We ran rev-vdW-DF2 on Ti$_4$PtSe$_{10}$ (titanium platinum selenide) (P$\bar{3}$m1, trigonal) and found that its density of states within about 0.4 eV of the Fermi level is 0.391 states/eV per atom. We ran r2SCAN meta-GGA on Mo$_2$Se$_3$Te (P$\bar{1}$, triclinic) (P$\bar{1}$ ordered phase, 41% dissimilar pairs) and found that its density of states within about 0.4 eV of the Fermi level is 0.268 states/eV per atom. We ran AM05 on CrMnSb$_2$O$_8$ (Cmmm, orthorhombic) and found that its density of states within about 0.4 eV of the Fermi level is 0.220 states/eV per atom, its spin polarisation near the Fermi level is 69.79 % and its largest spin moment on one atom is 3.528 μB. We ran optB88-vdW on Zr$_4$Si$_5$Ge$_3$ (Cm, monoclinic) and found that its density of states within about 0.4 eV of the Fermi level is 0.306 states/eV per atom. We ran r2SCAN meta-GGA on AgIn$_8$Bi$_2$ intermetallic (C2/m, monoclinic) and found that its density of states within about 0.4 eV of the Fermi level is 0.423 states/eV per atom. When La$_3$YAu$_4$Si$_4$ (lanthanum yttrium gold silicide) (C2/m, monoclinic) is calculated with BLYP, the density of states within about 0.4 eV of the Fermi level is 0.528 states/eV per atom. When B3 TiN is calculated with DFT (PBEsol), the density of states within about 0.4 eV of the Fermi level is 0.456 states/eV per atom and the energy relative to the WC type structure is 27.24 meV/atom. When CaEu$_2$Al$_6$Ge$_6$ (calcium europium aluminum germanide) (P$\bar{3}$1m, trigonal) (-4.5% (0001) biaxial strain) is calculated with DFT (PBEsol), the density of states within about 0.4 eV of the Fermi level is 0.918 states/eV per atom, the spin polarisation near the Fermi level is 86.38 %, the largest spin moment on one atom is 6.527 μB, the energy relative to the unstrained cell is 45.08 meV/atom and the mean in-plane stress, positive in tension is -8.061 GPa. When Fe$_3$AlSiGe (P4/mmm, tetragonal) is calculated with DFT-LDA, the density of states within about 0.4 eV of the Fermi level is 0.670 states/eV per atom. We ran AM05 on PbGe$_{13}$Si$_2$ (P3m1, trigonal) and found that its density of states within about 0.4 eV of the Fermi level is 0.100 states/eV per atom. We ran HSEsol on FeCo$_{10}$Ni intermetallic (Pmm2, orthorhombic) (pressurized to 15 GPa) and found that its density of states within about 0.4 eV of the Fermi level is 0.306 states/eV per atom, its spin polarisation near the Fermi level is -37.22 % and its largest spin moment on one atom is 3.048 μB. We ran HSE06 hybrid DFT on SrCaPtCuAl4 (P1) and found that its density of states within about 0.4 eV of the Fermi level is 0.354 states/eV per atom. We ran DFT-LDA on Zr$_8$Co$_3$Cu intermetallic (C222, orthorhombic) (+1% (010) biaxial strain) and found that its density of states within about 0.4 eV of the Fermi level is 1.240 states/eV per atom. We ran optB88-vdW on Ta$_2$TiNb$_3$C$_6$ (tantalum titanium niobium carbide) (P3m1, trigonal) and found that its density of states within about 0.4 eV of the Fermi level is 0.454 states/eV per atom. When Ti$_2$PtAl$_3$ intermetallic (P6$_3$/mmc, hexagonal) is calculated with r2SCAN meta-GGA, the density of states within about 0.4 eV of the Fermi level is 0.527 states/eV per atom, the spin polarisation near the Fermi level is -16.22 % and the largest spin moment on one atom is 0.910 μB. When Zr$_2$TiCo$_3$Cu$_6$ intermetallic (Fmmm, orthorhombic) (+1.6% (001) biaxial strain) is calculated with optB88-vdW, the density of states within about 0.4 eV of the Fermi level is 0.374 states/eV per atom. When Au$_2$Co$_2$TeO$_6$ (C2/m, monoclinic) (lattice parameters set to Ag$_2$Co$_2$TeO$_6$ values) is calculated with DFT (PBEsol), the density of states within about 0.4 eV of the Fermi level is 0.589 states/eV per atom, the spin polarisation near the Fermi level is -56.47 % and the largest spin moment on one atom is 2.499 μB. When AuIn$_2$ intermetallic (Pnma, orthorhombic) (+1.6% (100) biaxial strain) is calculated with AM05, the density of states within about 0.4 eV of the Fermi level is 0.396 states/eV per atom. When ZrTi$_3$B$_2$ (zirconium titanium boride) (P$\bar{1}$, triclinic) is calculated with HSE06 hybrid DFT, the density of states within about 0.4 eV of the Fermi level is 0.434 states/eV per atom. We ran rev-vdW-DF2 on Pt$_3$PdSe$_8$ (platinum palladium selenide) (R$\bar{3}$m, rhombohedral) and found that its density of states within about 0.4 eV of the Fermi level is 0.215 states/eV per atom. When CoAu$_3$In$_3$Sn intermetallic (Pmm2, orthorhombic) (FM spin arrangement) is calculated with DFT (PBEsol), the density of states within about 0.4 eV of the Fermi level is 0.547 states/eV per atom, the spin polarisation near the Fermi level is -25.08 % and the largest spin moment on one atom is 0.771 μB. We ran DFT-LDA on Zr$_3$IrCoNiAl$_3$ (P$\bar{6}$2c, hexagonal) and found that its density of states within about 0.4 eV of the Fermi level is 0.552 states/eV per atom. When Pd$_8$SbP$_2$ (C2/m, monoclinic) (+0.75% (100) biaxial strain) is calculated with HSE06 hybrid DFT, the density of states within about 0.4 eV of the Fermi level is 0.299 states/eV per atom. When Nb$_3$GeO$_6$ (P6$_3$22, hexagonal) (-0.8% (0001) biaxial strain) is calculated with r2SCAN meta-GGA, the density of states within about 0.4 eV of the Fermi level is 0.436 states/eV per atom, the energy relative to the unstrained cell is 2.610 meV/atom and the mean in-plane stress, positive in tension is -3.727 GPa. When Ca3Ni7SiGe (R3m) is calculated with HISS, the density of states within about 0.4 eV of the Fermi level is 0.334 states/eV per atom. When YLu2Sc3Pd6 (Immm) (+1% uniaxial strain along [001], other dimensions held) is calculated with HISS, the density of states within about 0.4 eV of the Fermi level is 0.479 states/eV per atom. When IrNi3Co6Al2 (P3m1) is calculated with AM05, the density of states within about 0.4 eV of the Fermi level is 1.272 states/eV per atom, the spin polarisation near the Fermi level is -48.82 % and the largest spin moment on one atom is 1.651 μB. We ran r2SCAN meta-GGA on CrHgO$_2$ (chromium mercury oxide) (R$\bar{3}$m, rhombohedral) (parallel spin alignment) and found that its density of states within about 0.4 eV of the Fermi level is 0.392 states/eV per atom, its spin polarisation near the Fermi level is 77.60 % and its largest spin moment on one atom is 2.554 μB. When Hf$_3$TiP$_4$ (hafnium titanium phosphide) (P$\bar{6}$m2, hexagonal) (P$\bar{6}$m2 ordered phase, 0% dissimilar pairs) is calculated with TM, the density of states within about 0.4 eV of the Fermi level is 0.313 states/eV per atom. We ran r2SCAN meta-GGA on paramontroseite VO$_2$ (Pnma, orthorhombic) (uniaxially strained by -1% along [001]) and found that its density of states within about 0.4 eV of the Fermi level is 0.414 states/eV per atom, its spin polarisation near the Fermi level is 99.93 %, its largest spin moment on one atom is 0.848 μB, its energy relative to the unstrained cell is 0.292 meV/atom and its uniaxial stress, positive in tension is -0.793 GPa. When Mo2Re2S5TeSe2 (Pm) (+1% uniaxial strain along [100]) is calculated with r2SCAN meta-GGA, the density of states within about 0.4 eV of the Fermi level is 0.414 states/eV per atom. When FeSeO4 (Cmcm) is calculated with r2SCAN+rVV10 (remark: not the ground state), the density of states within about 0.4 eV of the Fermi level is 0.162 states/eV per atom, the spin polarisation near the Fermi level is 72.69 % and the largest spin moment on one atom is 3.665 μB.